When Bi2CuMnO6 in C2 is calculated with r2SCAN+U shifted to the HSE06 gap, the computed excess of the optical onset over the energy gap is 0.34 eV, the direct absorption onset at α = 10 μm⁻¹ is 2.76 eV, the linear absorption coefficient (direct transitions, 589 nm) is 0.00 per μm and the ideal solar cell efficiency η (thickness L = 0.5 μm, direct absorption) is 12.8 %.

When NaAcCd₂O₄ in I4/mmm is calculated with r2SCAN shifted to the HSE06 gap, the computed excess of the optical onset over the energy gap is 1.03 eV, the direct absorption onset at α = 10 μm⁻¹ is 3.44 eV, the linear absorption coefficient (direct transitions, 589 nm) is 0.35 per μm and the ideal solar cell efficiency η (thickness L = 0.5 μm, direct absorption) is 13.6 %.

We ran r2SCAN shifted to the HSE06 gap + SOC on Li2SrCaBi2 in P-3m1 and found that its computed excess of the optical onset over the energy gap is 0.60 eV, its direct absorption onset at α = 10 μm⁻¹ is 1.60 eV, its linear absorption coefficient (direct transitions, 589 nm) is 20 per μm and its ideal solar cell efficiency η (thickness L = 0.5 μm, direct absorption) is 2.9 %.

We ran r2SCAN+U shifted to the HSE06 gap on Cr₄WF₁₂ in I4/mmm and found that its computed excess of the optical onset over the energy gap is 1.31 eV, its direct absorption onset at α = 10 μm⁻¹ is 4.32 eV, its linear absorption coefficient (direct transitions, 589 nm) is 0.00 per μm and its ideal solar cell efficiency η (thickness L = 0.5 μm, direct absorption) is 0.4 %.